Simulation summary

[PBEsol] wurtzite indium nitride (P63mc, #186), sulfur on the nitrogen site, 1 in 18: substitution energy E_sub = -0.35 eV
[PET-OMAD-S (machine-learned potential)] TaTiCN (R3m, #160), vanadium on the titanium site, 1 in 13: substitution energy E_sub = 1.41 eV
[LDA] Pt3SSe5, phosphorus on the sulfur site in a sheet, 1 in 4 (remark: doubtful: it includes the strain energy of another functional's geometry): substitution energy E_sub = 1.14 eV
[PBEsol] SnCu2Ag (P-6m2, #187), germanium on the tin site, 1 in 8: substitution energy E_sub = 0.26 eV
[r2SCAN] IrLaSi3 (I4mm, #107), palladium on the iridium site, 1 in 5: substitution energy E_sub = 0.85 eV
[LDA] Sc2YN3 (P-3m1, #164), oxygen on the nitrogen site (next to 3 Sc and 3 Y), 1 in 12 (remark: doubtful: it includes the strain energy of another functional's geometry): substitution energy E_sub = -3.48 eV
[PET-OMat-S+D3(BJ) (machine-learned potential)] SnSSe (P3m1, #156), antimony on the selenium site, under -1.2% of biaxial strain in the (0001) plane, 1 in 9: substitution energy E_sub = 1.67 eV
[PBEsol] Al5CoMoTi (P4/mmm, #123), vanadium on the molybdenum site, 1 in 4 (remark: doubtful: it includes the strain energy of another functional's geometry): substitution energy E_sub = 0.18 eV
[r²SCAN+D3(BJ)] Zr2TiHfO8 (I-42m, #121), niobium on the hafnium site, 1 in 5 (remark: doubtful: it includes the strain energy of another functional's geometry): substitution energy E_sub = 3.46 eV
[PBE] AlSc3N4 (I4/mmm, #139), tin on the scandium site (site 2 of 2), 1 in 12: substitution energy E_sub = 5.15 eV
[PBE] Ga4PAs3 (R3m, #160), silicon on the gallium site (site 4 of 4), under -0.5% of biaxial strain in the (0001) plane ({111} on the underlying cubic axes), 1 in 16 (remark: doubtful): substitution energy E_sub = 1.15 eV
[PBEsol] GaIn3GeTe5 (C2, #5), bismuth on the tellurium site (site 5 of 5), 1 in 15: substitution energy E_sub = 0.63 eV
[SevenNet-0 (machine-learned potential)] Mg3O2Se (P-3m1, #164), phosphorus on the oxygen site, 1 in 8: substitution energy E_sub = 5.16 eV
[PBEsol] ZnCuHf2Si4 (P-4m2, #115), gallium on the zinc site, 1 in 4: substitution energy E_sub = 0.29 eV
[PBEsol] WMo3N4 (Fmm2), O substituting for N (next to 5 Mo and 1 W), 1 in 12: substitution energy E_sub = -0.13 eV
[PET-MAD-S 1.6 (machine-learned potential)] WZ aluminum arsenide, phosphorus on the arsenic site, 1 in 24: substitution energy E_sub = -0.21 eV